DFT results

reaction cymene* + O* → cyclo[C(C(CH3)2)CHCHC(CH3)CHCH]* + OH* on Ru(10-11), cymene: p-cymene; harmonic transition-state theory on r²SCAN+rVV10//rev-vdW-DF2 (remark: the same calculation in rev-vdW-DF2 missed its lab check on barriers; the barrier may be too low, as DFT didn't follow the whole path); lg(k_f/s⁻¹) at 200 °C, site-normalised, unit coverages: -0.6; lg(k_f/s⁻¹) at 300 °C, site-normalised, unit coverages: 1.8; lg(k_f/s⁻¹) at 400 °C, site-normalised, unit coverages: 3.5; base-10 logarithm of the per-site reverse rate constant in s⁻¹ at 300 °C and unit coverages: 1.5
reaction Al(C2H5)2(EtCp)* → Al(C2H5)2* + (EtCp)* on Al/Co-terminated CoAl(110); harmonic transition-state theory on optB88-vdW//rev-vdW-DF2 (remark: the same calculation in rev-vdW-DF2 missed its lab check on barriers); log10(k_f/s⁻¹) at 200 °C: 8.9; log10(k_f/s⁻¹) at 300 °C: 9.9; log10(k_f/s⁻¹) at 400 °C: 10.6; base-10 logarithm of the per-site reverse rate constant in s⁻¹ at 300 °C and unit coverages: 8.6; log10 of the fraction of gas-phase collisions with the surface that lead to reaction at 300 °C: 0.0
MoO2F2(ads) → MoO2F(ads) + F(ads) on Mo(110) at a H precoverage of 10.7 nm⁻², surface cell area 1.12 nm²; harmonic transition-state theory on RPBE//rev-vdW-DF2 (remark: may be too fast, as any rise to the separated fragments isn't counted); log10(k_f/s⁻¹) at 200 °C: 7.6; log10(k_f/s⁻¹) at 300 °C: 8.6; log10(k_f/s⁻¹) at 400 °C: 9.3; log10 of the reactive sticking coefficient at 300 °C, neglecting site blocking by the layer: 0.0
reaction Rh(acac)2* + H* → Rh(acac)* + Hacac* on Al/Rh-terminated RhAl(110), Hacac: acetylacetone (enol), acac: acetylacetonate; harmonic transition-state theory on RPBE//rev-vdW-DF2 (remark: the barrier may be far too high, as the path may not begin at the reactant's lowest pose; only an estimate, as no saddle converged); lg(k_f/s⁻¹) at 200 °C, site-normalised, unit coverages: 1.3; lg(k_f/s⁻¹) at 300 °C, site-normalised, unit coverages: 3.5; lg(k_f/s⁻¹) at 400 °C, site-normalised, unit coverages: 5.0; base-10 logarithm of the per-site reverse rate constant in s⁻¹ at 300 °C and unit coverages: 3.9